Calculations on Sc-doped polar orthorhombic ZrO2 (Pca2₁) with Sc on 6.25% of cation sites and charge-compensating vacancies on 1.56% of O sites ((001) film at 0% biaxial strain, one quasi-random Zr30Sc2O63 cell, lowest unconstrained path found for polarization reversal in 32 formula units) with r²SCAN+rVV10 (remark: not checked against measurements; the path passes a structure below both polar states) yield a switching barrier of 30.1 meV per formula unit.
With HSE06 on r²SCAN+rVV10 geometries, we obtain for wurtzite AlN with Ti on 4.17% of the cation sites and C on 4.17% of the anion sites (stress-free, one quasi-random Al46Ti2C2N46 cell, uniform polarization reversal through the layered hexagonal structure) (remark: not checked against measurements) a switching barrier of 201.1 meV per formula unit.
Calculations on AlN (wurtzite), Yb content 25% of cation sites (stress-free, one quasi-random Al36Yb12N48 cell, uniform polarization reversal through the layered hexagonal structure) with LDA (remark: not checked against measurements) yield a switching barrier of 162.1 meV per formula unit, an energy of the reversed state relative to the start, with the dopants left in place of 7.9 meV per formula unit and a spontaneous polarization (half the charge switched along c) of 114.4 μC/cm².
Calculations on polar orthorhombic (Pca21) HfO2 ((011) film at -1% biaxial strain, uniform polarization reversal with oxygen crossing the cation planes, through Pbcm) with HSE06 on r²SCAN+rVV10 geometries (remark: not checked against measurements) yield a switching barrier of 197.8 meV per formula unit.
Calculations on polar o-ZrO2 co-doped with cation-site Nb (3.12%) and anion-site N (1.56%) (stress-free, one quasi-random Zr31NbO63N cell, uniform polarization reversal with the polar and spacer layers swapping roles) with PBEsol (remark: not checked against measurements; another path to the same state is lower) yield a switching barrier of 103.0 meV per formula unit.
Calculations on Al0.75Sc0.25N (wurtzite), B content 8.33% of cation sites ((0001) film at 0% biaxial strain, one quasi-random Al32Sc12B4N48 cell, uniform polarization reversal through the layered hexagonal structure) with LDA (remark: not checked against measurements) yield a switching barrier of 168.7 meV per formula unit and an energy of the reversed state relative to the start, with the dopants left in place of 3.6 meV per formula unit.
Calculations on hexagonal wurtzite GaN with a cation-site Zn fraction of 8.33% and an anion-site O fraction of 8.33% (stress-free, one quasi-random Ga44Zn4N44O4 cell, lowest unconstrained path found for polarization reversal in 48 formula units) with PBEsol (remark: not checked against measurements) yield a switching barrier of 106.1 meV per formula unit.
Calculations on Ge-doped wurtzite Al0.67Sc0.33N with Ge on 18.8% of cation sites and charge-compensating vacancies on 6.25% of cation sites (stress-free, one quasi-random Al20Sc16Ge9N48 cell, lowest unconstrained path found for polarization reversal in 48 formula units) with LDA (remark: not checked against measurements) yield a switching barrier of 49.9 meV per formula unit.